SiO2 on Si1−xGex (x = 0.25) (001) | r2SCAN+rVV10 (remark: an idealized interface; not checked against measurements) | inverse interface capacitance (electronic and ionic response) 2.8 m²/F | ΔEOT in the static (relaxed-ion) limit 1.0 Å
Mg(OH)2(0001) [P-3m1] on ML MoS2 | r2SCAN+rVV10 (remark: an idealized interface; this method failed its lab check) | inverse interface capacitance (electronic and ionic response) 7.5 m²/F | ΔEOT in the static (relaxed-ion) limit 2.6 Å
C2/c Ta2O5(100) on Fm-3m Ir(111) | r2SCAN+rVV10 (remark: an idealized interface; this method failed its lab check) | inverse interface capacitance (electronic and ionic response) -2.6 m²/F | ΔEOT in the static (relaxed-ion) limit -0.9 Å
BN(110) [F-43m] on W(110) [Im-3m] | r2SCAN+rVV10 (remark: an idealized interface; this method failed its lab check) | inverse interface capacitance (electronic and ionic response) -1.4 m²/F | ΔEOT in the static (relaxed-ion) limit -0.5 Å
MgO(100) [Fm-3m] on RuO2(100) [P42/mnm] | r2SCAN+rVV10 (remark: an idealized interface; this method failed its lab check) | inverse interface capacitance (electronic and ionic response) -0.6 m²/F | ΔEOT in the static (relaxed-ion) limit -0.2 Å
AlGaN2(010) [Pmc21] on NiSi(011) [Pnma] | r2SCAN+rVV10 (remark: an idealized interface; this method failed its lab check) | inverse interface capacitance (electronic and ionic response) 0.0 m²/F | ΔEOT in the static (relaxed-ion) limit 0.0 Å
ScAl3N4(010) [Cm] on MoO2(101) [P42/mnm] | r2SCAN+rVV10 (remark: an idealized interface; this method failed its lab check) | inverse interface capacitance (electronic and ionic response) -0.9 m²/F | ΔEOT in the static (relaxed-ion) limit -0.3 Å
Mg(OH)2(0001) [P-3m1] on Ni(111) [Fm-3m] | r2SCAN+rVV10 (remark: an idealized interface; this method failed its lab check) | inverse interface capacitance (electronic and ionic response) -1.3 m²/F | ΔEOT in the static (relaxed-ion) limit -0.5 Å
YScO3(110) [Pnma] on ML MoS2 | r2SCAN+rVV10 (remark: an idealized interface; this method failed its lab check) | inverse interface capacitance (electronic and ionic response) 5.2 m²/F | ΔEOT in the static (relaxed-ion) limit 1.8 Å
P-1 HfZrO4(001) on Im-3m Ta(100) | r2SCAN+rVV10 (remark: an idealized interface; this method failed its lab check) | inverse interface capacitance (electronic and ionic response) -0.9 m²/F | ΔEOT in the static (relaxed-ion) limit -0.3 Å
Fm-3m MgO(100) on graphene | r2SCAN+rVV10 (remark: an idealized interface; this method failed its lab check) | inverse interface capacitance (electronic and ionic response) 7.6 m²/F | ΔEOT in the static (relaxed-ion) limit 2.6 Å
YOF(01-12) [R-3m] on Fe(110) [Im-3m] | r2SCAN+rVV10 (remark: an idealized interface; this method failed its lab check) | inverse interface capacitance (electronic and ionic response) -1.7 m²/F | ΔEOT in the static (relaxed-ion) limit -0.6 Å
HfO2(110) [Fm-3m] (distorted by relaxation) on IrO2(100) [P42/mnm] | r2SCAN+rVV10 (remark: it rests on a soft mode; an idealized interface; this method failed its lab check) | inverse interface capacitance (electronic and ionic response) 2.2 m²/F | ΔEOT in the static (relaxed-ion) limit 0.8 Å
BaZrO3(110) [Pm-3m] on Cu(110) [Fm-3m] | r2SCAN+rVV10 (remark: it rests on a soft mode; an idealized interface; this method failed its lab check) | inverse interface capacitance (electronic and ionic response) 0.8 m²/F | ΔEOT in the static (relaxed-ion) limit 0.3 Å
ZrO2(001) [P42/nmc] on ML MoTe2 | r2SCAN+rVV10 (remark: an idealized interface; this method failed its lab check) | inverse interface capacitance (electronic and ionic response) 10.3 m²/F | ΔEOT in the static (relaxed-ion) limit 3.6 Å
AlGaN2(110) [Pmc21] on Fe(110) [Im-3m] | r2SCAN+rVV10 (remark: an idealized interface; this method failed its lab check) | inverse interface capacitance (electronic and ionic response) -1.3 m²/F | ΔEOT in the static (relaxed-ion) limit -0.4 Å